the protolysis transition state (NbF5 + (CH3)3CNH2 → Nb((CH3)3CNH)F4 + HF, gas phase) (singlet path) was studied in ωB97X-D3(BJ), where its length of the Nb-F bond being cleaved equals 2.46 angstrom, its order of the breaking niobium-fluorine bond from Mayer analysis equals 0.25, its length of the H-N bond being cleaved equals 2.29 angstrom, its order of the breaking hydrogen-nitrogen bond from Mayer analysis equals 0.00, its d(Nb–N) of the forming bond equals 1.98 angstrom and its Mayer bond order of the forming Nb-N bond equals 1.03.
The removal of one surface atom as H2O(g) on surface formed by adsorbing 3.1 HF per nm² on fluorinated rutile SnO2(110) with terminal and bridging F coverages of 4.7 and 4.7 nm⁻², respectively (1.29 nm² cell) was studied in rev-vdW-DF2//r2SCAN+rVV10 (remark: not checked against measurements; a rebuilt layer, which a real surface needn't reach; an upper bound; sensitive to the slab's thickness), where its energy cost of removal at the easiest site found, with any ligands abstracted from the surface equals 1.89 eV.
Within RPBE on rescaled r2SCAN geometries, interstitial C in TiAl in P4/mmm (most stable site, C next to 2 Al and 4 Ti, C taken from diamond) (remark: not checked against measurements; run without spin, though r2SCAN would give the crystal moments) is found to have an E_sol (no ZPE) of -0.67 eV.
Within transition-state theory on RPBE//r2SCAN+rVV10, the reaction Cl* + H* → HCl(g) (recombinative desorption) at the two atoms of one dimer (Si-Cl and Si-H) on otherwise H-covered Si(001)-2×1, with one As atom just under the site (2.36 nm² cell) (remark: r2SCAN+rVV10 missed its lab check on barriers) is found to have a common logarithm of the reaction rate constant over the barrier (s⁻¹) at T = 400 °C of -0.2, a common logarithm of the reaction rate constant over the barrier (s⁻¹) at T = 600 °C of 3.0, a common logarithm of the reaction rate constant over the barrier (s⁻¹) at T = 800 °C of 5.0 and a common logarithm of the reaction rate constant over the barrier (s⁻¹) at T = 1000 °C of 6.4.
Within ωB97M(2) with measured sublimation enthalpies, the reaction MoO2Cl2(g) + 3/2 N2H4(g) → Mo(s) + 3/2 N2(g) + 2 HCl(g) + 2 H2O(g) (remark: the same calculation in ωB97M-V missed its lab check) is found to have a ΔH_298K for the reaction of -1.61 eV.
F at an interstitial site (F_i) in ceria (CeO2) in No. 225 was studied in DD-RSH-CAM (remark: the guest may have taken a host atom's site), where its dNN(F–Ce) at q = +3 equals 2.43 angstrom and its dNN(F–Ce) at q = +1 equals 2.32 angstrom.
Within PBEsol on r2SCAN geometries, O on Si's site at the stacking fault on (110) in WSi2 in I4/mmm (with a shift of 1/4[1-11]) (remark: not checked against measurements; the reference site may not be converged; a lower structure may be missing) is found to have a ΔE_seg (site adjacent to the fault plane, nearest position, negative = segregation favored) of -0.548 eV.
F on C's site in 4H-SiC in P63mc (4H polytype, charge +3, on the C site with 4 Si at 1.88 to 1.90 Å, atom: F with 4 Si at 1.88 to 2.33 Å, part of the defect) was studied in PBEsol ΔSCF on r2SCAN geometries (remark: such values missed their lab check, which had only other elements), where its F 1s core-level binding energy shift relative to substitutional F on the C site in charge state +1 equals 0.75 eV.
the reactant complex of the gas-phase reaction Hf(CH3O)3Cp + Si(OH)(CH3)(OSiH3)2 → Hf(OSi(CH3)(OSiH3)2)(CH3O)3 + CpH (singlet; second reactant: a molecular model of a silanol beside a methyl; surface modeled: a low-k organosilicate) was studied in ωB97X-D3(BJ), where its H–C separation for the bond created by the reaction equals 3.40 angstrom and its MBO of the H–C bond that forms in the reaction equals 0.00.
Within ωB97X-D3(BJ), the vapor-phase ligand metathesis of HfCl4 with Zn(C2H5)2 giving Hf(C2H5)Cl3 and Zn(C2H5)Cl is found to have a molar reaction entropy ΔrS at T = 298 K and p = 1 bar of 17.5 J/(mol K) and a zero-point vibrational energy contribution to the heat of reaction of -1.3 kJ/mol.
a Pca2_1 Hf0.5Zr0.5O2 (001) slab in vacuum (4 cation layers) (polar axis c, Hf and Zr in alternate planes, with 2 H2O taken up on each face and 1 × (H⁺ taken off on the positive face and H⁺ added on the negative face) per 26 Å² cell) was studied in one-shot HSE06 on r2SCAN+rVV10 orbitals and geometries (remark: this method missed its lab check; sensitive to the arrangement of H; the k-mesh can miss a band edge), where its bulk-referenced IP on the positive side of the polarization equals 6.83 eV and its bulk-referenced IP on the negative side of the polarization equals 6.41 eV.
Within r2SCAN, Re on Ti's site in rock-salt TiN in Fm-3m (remark: not checked against measurements) is found to have a relaxation volume of 0.7 Å3, a formation energy sensitivity to equibiaxial tensile strain in the (001) plane, ∂E_form/∂ε of -20 meV/% and a strain coefficient of the formation energy for uniaxial stress along [100], tension positive of -8 meV/%.